Calculated properties

Stillinger-Weber (force field) predicts that S2 Se2 Te1 Zn5 in I-4m2, No. 119 has a C44 of 31.37 GPa, a Poisson's ratio from the Hill-averaged bulk and shear moduli of 0.339, a longitudinal wave velocity of the polycrystalline aggregate of 5.046 km/s, an aggregate shear-wave velocity VS of 2.492 km/s and an elastic Debye temperature θD of 293.4 K.
GGA-PBEsol gives Hg2 Mg1 Se1 Te2 in P3m1, No. 156 a C44 of 10.36 GPa, a Poisson's ratio from the Hill-averaged bulk and shear moduli of 0.365, a longitudinal wave velocity of the polycrystalline aggregate of 2.993 km/s, an aggregate shear-wave velocity VS of 1.381 km/s and an elastic Debye temperature θD of 145.6 K.
HISS gives Ge1 Pb5 Sn2 in P3m1, No. 156 a C44 of 17.23 GPa, a Poisson's ratio from the Hill-averaged bulk and shear moduli of 0.281, a longitudinal wave velocity of the polycrystalline aggregate of 2.903 km/s, an aggregate shear-wave velocity VS of 1.601 km/s and an elastic Debye temperature θD of 160.1 K.
MACE-MPA-0 (machine-learned potential) gives Zr4CdAg in P4/mmm a C44 of 50.41 GPa, a Poisson's ratio from the Hill-averaged bulk and shear moduli of 0.337, a longitudinal wave velocity of the polycrystalline aggregate of 4.141 km/s, an aggregate shear-wave velocity VS of 2.052 km/s and an elastic Debye temperature θD of 244.6 K.